Computed values

Formula; System; Functional; Remark; I_IR per cell (E ⊥ surface) [km/mol]
(0001) surface of β-Si₃N₄ bearing 6.0 NH₂ and 6.0 NH per square nanometer; "band of the rock of CH3 bonded to C (mixed with the twist of CH2 bonded to C and Si; one mode per cell) at the reacting site after the step N-H* + Si(nPr)(OMe)3 → N-Si(nPr)(OMe)2* + MeOH, 1.5 nm² surface cell"; r²SCAN+rVV10; "not checked against measurements; the product may have lower forms"; 0.6
otherwise H-covered Si(001)-2×1; "band of the bend of SiH bonded to Cl and two Si (the higher in wavenumber of 2 such; one mode per cell) at the reacting site before the step Cl* + H* → HCl(g) (with both atoms from the first of two neighbouring top atoms that aren't dimerised (SiH-Cl and SiH-H); each site atom also has an outer H), 2.4 nm² cell"; PBEsol; not checked against measurements; 14
α-cristobalite SiO2(101) with 4.9 single silanols per nm²; band of the O-H stretch of hydrogen-bonded OH bonded to Hf and Si (one mode per cell) at the reacting site before the step O-HfCl3* + H2O2 → O-HfCl2(OOH)* + HCl (earlier: HfCl4 binds at O-H and loses Cl as HCl), 1.6 nm² cell; PBEsol; not checked against measurements; 2.2
GaN(101̄0) with 1 ML NH₂ atop surface Ga and 1 ML H atop surface N (one per site); band of the symmetric C-H stretch of CH3 bonded to Si (3 modes per cell) at the reacting site after the step N-H* + SiMe3(NMe2) → N-SiMe3* + HNMe2, 1.0 nm² surface cell; PBEsol; "not checked against measurements; another conformer than in r2SCAN+rVV10; the product may have lower forms"; 6.6
Ge(100)-(2×1) with the dangling bond of each dimer atom saturated by H; band of the bend of GeH bonded to three Ge (2 modes per cell) at the reacting site before the step Ge-H* + SiMe3(NMe2) → Ge-NMe2* + SiHMe3, 1.3 nm² surface cell; r²SCAN+rVV10; not checked against measurements; 0.3
amorphous InGaZnO₄ with a surface OH density of 6.9 nm⁻²; band of the Ga-O stretch of OH bonded to Ga and Ti (one mode per cell) at the reacting site after the step O-H* + TiCl4 → O-TiCl3* + HCl, 1.2 nm² surface cell; PBEsol; "not checked against measurements; one small patch, and a learned potential made the glass; the product may have lower forms"; 9.3
bare Ru(0001) surface; "band of the C-H stretch of CH2 bonded to C and three Ru (the lower in wavenumber of 2 such; one mode per cell) at the reacting site before the step Et* + H* → C2H6 (earlier: C2H6 dissociates at a bond to H), 1.0 nm² surface cell"; rev-vdW-DF2; not checked against measurements; 3.8
bare Mo(110) surface; "band of the antisymmetric Mo-O stretch of O bonded to C and three Mo (mixed with the skeletal bend at Mo bonded to 10 Mo and O; one mode per cell) at the reacting site before the step OMe* + H* → MeOH (earlier: MeOH dissociates at a bond to H), 1.1 nm² surface cell"; rev-vdW-DF2; not checked against measurements; 0.0
bare Al(111) surface; "band of the C-C stretch of CH2 bonded to C and Ru (mixed with the C-C stretch of CH3 bonded to C; one mode per cell) at the reacting site after the step Ru(dmbd)(CO)3 → Ru(dmbd)(CO)2* + CO* (dmbd = 2,3-dimethylbutadiene), 1.1 nm² surface cell"; rev-vdW-DF2; "not checked against measurements; the product may have lower forms"; 0.0
hydroxylated (1̄11)-oriented monoclinic HfO₂ surface with 2.3 × 10¹⁴ terminal and 2.3 × 10¹⁴ bridging OH per cm²; band of the antisymmetric Mo-O stretch of O bonded to Hf and Mo (one mode per cell) at the reacting site after the step O-MoO2Cl* + H2O → O-MoO2(OH)* + HCl (earlier: MoO2Cl2 binds at O-H and loses Cl as HCl), 1.3 nm² surface cell; PBEsol; "not checked against measurements; the product may have lower forms"; 2.3
hydroxylated bixbyite In2O3(111), with 3.4 bridging OH per nm²; "band of the In-O stretch of OH bonded to Hf and In (mixed with the symmetric In-O stretch of OH bonded to three In; one mode per cell) at the reacting site after the step O-H* + HfCl4 → O-HfCl3* + HCl, 1.8 nm² cell"; rev-vdW-DF2; "not checked against measurements; noisy force constants; the product may have lower forms; less sure, as it couples to atoms that were held"; 12
hydroxylated α-Al₂O₃(0001) surface with 15.3 bridging OH groups per nm²; band of the O-H stretch of weakly hydrogen-bonded OH bonded to two Al (one mode per cell) at the reacting site after the step O-SiMe3* + TiCl4 → O-TiCl3* + SiMe3Cl (earlier: SiMe3(NMe2) binds at O-H and loses NMe2 as HNMe2), 1.4 nm² surface cell; rev-vdW-DF2; "not checked against measurements; the product may have lower forms"; 51